First-principles data

r²SCAN ΔSCF on r²SCAN+rVV10 geometries run on non-crystalline SiO₂ carrying 4.1 Si-CH₃ terminations per nm² of surface, C atom (in a molecule with no bond to the surface; bonded to 3 H and C; one of 2 alike) of intact adsorbed Hf(MeCp)2Me(OMe), coverage 0.69 per nm² (remark: its lab check passed, but had no case like this; one small patch, and a learned potential made the glass) finished: carbon 1s ionisation energy referred to the adsorbate-free surface's vacuum level after calibration against a single measured line = 289.62 eV